{"formula": "amorphous InGaZnO4 of low density (5.53 g/cm³)", "case": "O atom (bonded to 1 In and 2 Ga; 3.88 Å from the defect) at interstitial H (charge -1; as a hydroxyl; nearest metals In at 2.6 Å, In at 2.7 Å, In at 2.9 Å, Ga at 3.1 Å and In at 3.3 Å)", "xc": "r2SCAN", "remark": "not checked against measurements; a learned potential made the glass; metals trap two of the electrons, and in HSE06 such forms are almost never as stable as charge +1; without the cell's charged background, about 0.2 eV higher per unit of positive charge; with the core hole its sign may differ", "initial-state chemical shift of the O 1s binding energy from its mean in the defect-free film [eV]": 0.07, "O 1s binding energy shift without final-state effects, relative to the same atom in the absence of the defect [eV]": -0.02}